Computed values

SCAN run on Cd (Fm-3m) (remark: doubtful) finished: average electron speed at the Fermi level = 13.91 10⁵ m/s
GGA-PBE run on Cu2SnBi (P-6m2) (remark: doubtful) finished: average electron speed at the Fermi level = 8.376 10⁵ m/s
GGA-PBEsol run on hcp Hf (remark: doubtful) finished: average electron speed at the Fermi level = 3.507 10⁵ m/s
DFT-LDA run on AgInS2 (P3m1) (remark: doubtful) finished: average electron speed at the Fermi level = 2.352 10⁵ m/s
vdW-DF-cx run on hexagonal ordered Zr0.5Ti0.5N (P-6m2, no. 187) (remark: doubtful) finished: average electron speed at the Fermi level = 4.338 10⁵ m/s
PBE+D4 run on CeCuBi (F-43m) finished: average electron speed at the Fermi level = 1.044 10⁵ m/s, maximum site-projected spin moment = 0.848 μ_B
DFT-LDA run on HfZrN2 (P-6m2) (remark: doubtful) finished: average electron speed at the Fermi level = 4.878 10⁵ m/s
GGA-PBEsol run on B2 MnRh (remark: doubtful) finished: average electron speed at the Fermi level = 3.608 10⁵ m/s
PW91 run on rhombohedral InAlNSb (R3m, no. 160) (remark: doubtful) finished: average electron speed at the Fermi level = 3.931 10⁵ m/s
BLYP run on cubic LuIn3 (Pm-3m, no. 221) (remark: doubtful) finished: average electron speed at the Fermi level = 7.411 10⁵ m/s
BLYP run on TiS (P-6m2) finished: average electron speed at the Fermi level = 2.142 10⁵ m/s
PBE+rVV10L run on body-centered cubic Au finished: average electron speed at the Fermi level = 14.10 10⁵ m/s